defect chalcopyrite Al2HgS4 by DFT (PBEsol) → lowest optical phonon frequency at Γ (imaginary shown as negative) 65.66 cm-1, direction-averaged lattice contribution to the thermal conductivity at 300 K 3.278 W/m·K, κ_lat ⊥ c at 300 K 3.231 W/m·K, κ_ph ∥ c at 300 K 3.370 W/m·K, orientation-averaged phonon thermal conductivity at 300 K for isotopically pure material 3.292 W/m·K